Compound, Symmetry, Method, Remark, Result, measured
cotunnite (PbCl2), Pnma, r²SCAN0, -, computed Eg 5.81 eV, "band gap 4.88 eV (orthorhombic, 298 K)"
ZrIrSn, P-62c, BLYP, -, E_form -0.66 eV/atom, -
Cr3Si-type AlMo3, -, revPBE+D3, -, volume per atom 14.6 Å³ per atom, -
MnGeO3, Pbca, PBEsol, in its own antiferromagnetic order, magnetization M 0.00 μ_B/atom, -